| compound | space group | theory | result |
|---|---|---|---|
| Pb2Cd2Sn2TeSe5 | #8 | PET-OMat-S (machine-learned potential) | aggregate shear-wave velocity V_S 1.560 km/s; Debye temperature (elastic) 170.5 K |
| CdZn2SSe2 | Cm | LDA | aggregate shear-wave velocity V_S 2.235 km/s; Debye temperature (elastic) 264.5 K |
| In4Ga2P3As3 | Cm | MACE-MPA-0 (machine-learned potential) | aggregate shear-wave velocity V_S 2.378 km/s; Debye temperature (elastic) 267.0 K |
| indium aluminum gallium sulfide In2AlGaS6 | #146 | r2SCAN | aggregate shear-wave velocity V_S 2.742 km/s; Debye temperature (elastic) 338.2 K |
| Pd3Pt2NiSi2Ge | Pm | MACE-MPA-0 (machine-learned potential) | aggregate shear-wave velocity V_S 1.992 km/s; Debye temperature (elastic) 275.6 K |
| Sc2AlGaSiO8 | #8 | SevenNet-0 (machine-learned potential) | aggregate shear-wave velocity V_S 3.823 km/s; Debye temperature (elastic) 578.8 K |
| Sr4SeS3 | #221 | SevenNet-l3i5+D3(BJ) (machine-learned potential) | aggregate shear-wave velocity V_S 2.611 km/s; Debye temperature (elastic) 286.1 K |
| Hf4SnGeSi2O16 | #115 | MACE-MPA-0 (machine-learned potential) | aggregate shear-wave velocity V_S 3.216 km/s; Debye temperature (elastic) 471.1 K |
| Zn2SeO | #65 | PBE | aggregate shear-wave velocity V_S 2.248 km/s; Debye temperature (elastic) 286.1 K; m_h* (harmonic average over directions) 0.563 m₀ |
| V4ON3 | Pm-3m | PET-MAD-S 1.6 (machine-learned potential) | aggregate shear-wave velocity V_S 3.348 km/s; Debye temperature (elastic) 546.9 K |
| yttrium scandium aluminum nitride Y2ScAl5N8 | #1 | MACE-MPA-0 (machine-learned potential) | aggregate shear-wave velocity V_S 3.990 km/s; Debye temperature (elastic) 578.1 K |
| Ta5NbCN2 | #1 | MACE-MPA-0 (machine-learned potential) | aggregate shear-wave velocity V_S 2.795 km/s; Debye temperature (elastic) 389.5 K |